- α-W (100)/rubidium hydride (100) stack: r²SCAN+rVV10 with HSE06 band edges (remark: this method failed a lab check: a barrier's change between two metals on one substrate) Schottky barrier height for electrons 0.394 eV, Schottky barrier height for holes 3.51 eV